DFT results

In2HfO5 (Pnma) by HSE -> aa component of the lattice thermal conductivity tensor at 300 K (phonon Boltzmann equation, DFT-HSE06) 2.90 W m-1 K-1, b-axis lattice thermal conductivity at 300 K (HSE06, phonon BTE) 2.70 W m-1 K-1, lattice thermal conductivity along the c axis at 300 K (BTE, HSE06) 2.05 W m-1 K-1, cutoff MFP giving half of the total lattice thermal conductivity at 300 K by the BTE with the HSE06 hybrid functional 15.0 nm, directionally averaged lattice thermal conductivity κ$_{L}$ of the isotopically pure crystal at 300 K from the HSE06 phonon BTE 2.56 W m-1 K-1, 4-phonon scattering normalised by total scattering for heat-transporting modes at 300 K (phonon Boltzmann equation, HSE06 hybrid DFT) 8.3 %
calcium orthostannate (Pbam) by HSE -> aa component of the lattice thermal conductivity tensor at 300 K (phonon Boltzmann equation, DFT-HSE06) 7.97 W m-1 K-1, b-axis lattice thermal conductivity at 300 K (HSE06, phonon BTE) 8.21 W m-1 K-1, lattice thermal conductivity along the c axis at 300 K (BTE, HSE06) 15.85 W m-1 K-1, cutoff MFP giving half of the total lattice thermal conductivity at 300 K by the BTE with the HSE06 hybrid functional 30.9 nm, directionally averaged lattice thermal conductivity κ$_{L}$ of the isotopically pure crystal at 300 K from the HSE06 phonon BTE 10.83 W m-1 K-1, 4-phonon scattering normalised by total scattering for heat-transporting modes at 300 K (phonon Boltzmann equation, HSE06 hybrid DFT) 6.0 %
Ti$_{2}$CaO$_{4}$ (Cmcm) by HSE (remark: without scattering by spins) -> aa component of the lattice thermal conductivity tensor at 300 K (phonon Boltzmann equation, DFT-HSE06) 13.47 W m-1 K-1, b-axis lattice thermal conductivity at 300 K (HSE06, phonon BTE) 10.96 W m-1 K-1, lattice thermal conductivity along the c axis at 300 K (BTE, HSE06) 10.62 W m-1 K-1, directionally averaged lattice thermal conductivity κ$_{L}$ of the isotopically pure crystal at 300 K from the HSE06 phonon BTE 11.81 W m-1 K-1, lattice thermal conductivity along the most conductive direction at 300 K from the Boltzmann transport equation with HSE06 13.47 W m-1 K-1
B$_{4}$As$_{3}$P (Pmn2$_{1}$) by HSE -> aa component of the lattice thermal conductivity tensor at 300 K (phonon Boltzmann equation, DFT-HSE06) 308.68 W m-1 K-1, b-axis lattice thermal conductivity at 300 K (HSE06, phonon BTE) 283.50 W m-1 K-1, lattice thermal conductivity along the c axis at 300 K (BTE, HSE06) 272.31 W m-1 K-1, cutoff MFP giving half of the total lattice thermal conductivity at 300 K by the BTE with the HSE06 hybrid functional 655.2 nm, directionally averaged lattice thermal conductivity κ$_{L}$ of the isotopically pure crystal at 300 K from the HSE06 phonon BTE 302.64 W m-1 K-1, 4-phonon scattering normalised by total scattering for heat-transporting modes at 300 K (phonon Boltzmann equation, HSE06 hybrid DFT) 6.0 %
CuRhO2 (P63/mmc) by HSE -> aa component of the lattice thermal conductivity tensor at 300 K (phonon Boltzmann equation, DFT-HSE06) 110.15 W m-1 K-1, b-axis lattice thermal conductivity at 300 K (HSE06, phonon BTE) 110.15 W m-1 K-1, lattice thermal conductivity along the c axis at 300 K (BTE, HSE06) 90.00 W m-1 K-1, cutoff MFP giving half of the total lattice thermal conductivity at 300 K by the BTE with the HSE06 hybrid functional 162.3 nm, directionally averaged lattice thermal conductivity κ$_{L}$ of the isotopically pure crystal at 300 K from the HSE06 phonon BTE 108.81 W m-1 K-1, 4-phonon scattering normalised by total scattering for heat-transporting modes at 300 K (phonon Boltzmann equation, HSE06 hybrid DFT) 7.1 %
TiPt$_{2}$O$_{6}$ (P2$_{1}$2$_{1}$2) by HSE -> aa component of the lattice thermal conductivity tensor at 300 K (phonon Boltzmann equation, DFT-HSE06) 9.57 W m-1 K-1, b-axis lattice thermal conductivity at 300 K (HSE06, phonon BTE) 10.89 W m-1 K-1, lattice thermal conductivity along the c axis at 300 K (BTE, HSE06) 9.05 W m-1 K-1, cutoff MFP giving half of the total lattice thermal conductivity at 300 K by the BTE with the HSE06 hybrid functional 58.4 nm, directionally averaged lattice thermal conductivity κ$_{L}$ of the isotopically pure crystal at 300 K from the HSE06 phonon BTE 9.89 W m-1 K-1, 4-phonon scattering normalised by total scattering for heat-transporting modes at 300 K (phonon Boltzmann equation, HSE06 hybrid DFT) 9.4 %
OsHo$_{3}$O$_{7}$ (C222$_{1}$) by HSE (remark: without scattering by spins) -> aa component of the lattice thermal conductivity tensor at 300 K (phonon Boltzmann equation, DFT-HSE06) 2.04 W m-1 K-1, b-axis lattice thermal conductivity at 300 K (HSE06, phonon BTE) 1.99 W m-1 K-1, lattice thermal conductivity along the c axis at 300 K (BTE, HSE06) 3.09 W m-1 K-1, directionally averaged lattice thermal conductivity κ$_{L}$ of the isotopically pure crystal at 300 K from the HSE06 phonon BTE 2.38 W m-1 K-1, lattice thermal conductivity along the most conductive direction at 300 K from the Boltzmann transport equation with HSE06 3.09 W m-1 K-1
La$_{4}$BaSi$_{3}$O$_{13}$ (P$\bar{6}$) by HSE -> aa component of the lattice thermal conductivity tensor at 300 K (phonon Boltzmann equation, DFT-HSE06) 1.84 W m-1 K-1, b-axis lattice thermal conductivity at 300 K (HSE06, phonon BTE) 1.84 W m-1 K-1, lattice thermal conductivity along the c axis at 300 K (BTE, HSE06) 1.56 W m-1 K-1, cutoff MFP giving half of the total lattice thermal conductivity at 300 K by the BTE with the HSE06 hybrid functional 35.9 nm, directionally averaged lattice thermal conductivity κ$_{L}$ of the isotopically pure crystal at 300 K from the HSE06 phonon BTE 1.75 W m-1 K-1, 4-phonon scattering normalised by total scattering for heat-transporting modes at 300 K (phonon Boltzmann equation, HSE06 hybrid DFT) 14.5 %